Simulation summary

YInI [P-3m1] by rev-vdW-DF2 -> enthalpy of formation -1.0 eV per atom
MgBaAsO4F [No. 15] by r2SCAN meta-GGA -> enthalpy of formation -2.7 eV per atom
Ti4Mn3Rh [P4/mmm] by r2SCAN meta-GGA -> enthalpy of formation -0.3 eV per atom
Al2STe2 [No. 44] by r2SCAN meta-GGA -> enthalpy of formation -0.8 eV per atom
Ru4AgIr2 [No. 44] by r2SCAN meta-GGA (remark: doubtful: it includes the strain energy of another functional's geometry) -> enthalpy of formation 0.2 eV per atom
FeInNa2O4 [No. 10] by r2SCAN meta-GGA -> enthalpy of formation -1.8 eV per atom
Mg4SSe2Te [Aem2] by PET-OMat-S (machine-learned potential) -> enthalpy of formation -1.2 eV per atom
PdCuSbSeS [Cmc21] by DFT (PBEsol) -> enthalpy of formation -0.3 eV per atom
TaRuFeTl [F-43m] by r2SCAN meta-GGA -> enthalpy of formation 0.3 eV per atom
AlGeTaO6 [No. 102] by r2SCAN meta-GGA -> enthalpy of formation -2.8 eV per atom
Cu2HgSiS4 [I-42m] by DFT (PBEsol) -> enthalpy of formation -0.4 eV per atom
Nb2Pt2Se5Te3 [Pm] by r2SCAN+rVV10 (remark: doubtful: it includes the strain energy of another functional's geometry) -> enthalpy of formation -0.5 eV per atom
MgPbS2 [No. 156] by DFT (PBEsol) -> enthalpy of formation -0.8 eV per atom
CrMgF5 [No. 15] by HSE06 hybrid DFT -> enthalpy of formation -3.3 eV per atom
RhTa4Si [No. 97] by DFT (PBEsol) -> enthalpy of formation -0.5 eV per atom
2H-VTe2 [P63/mmc] by rVV10 -> enthalpy of formation -0.2 eV per atom
lutetium lithium fluoride [No. 88] by DFT-LDA -> enthalpy of formation -3.9 eV per atom
MgCd2HgTe4 [P3m1], P3m1 order with 30% unlike pairs by DFT (PBEsol) -> enthalpy of formation -0.4 eV per atom
CsPbI2Br [Pmmm] by optB88-vdW -> enthalpy of formation -1.5 eV per atom
Cu9Pd2Pt [No. 139], 67% unlike-species pairs, I4/mmm ordering by N12 (remark: doubtful: it includes the strain energy of another functional's geometry) -> enthalpy of formation -0.1 eV per atom
ZnRu2Nb [No. 225] by r2SCAN meta-GGA -> enthalpy of formation -0.3 eV per atom
Pb3GeS4 [No. 31] by HSE06 hybrid DFT -> enthalpy of formation -0.4 eV per atom
Nb2SeS [Fmm2] by SevenNet-l3i5 (machine-learned potential) -> enthalpy of formation -0.7 eV per atom
PtPd2Y3Li3Si3 [No. 44] by GAM -> enthalpy of formation -0.5 eV per atom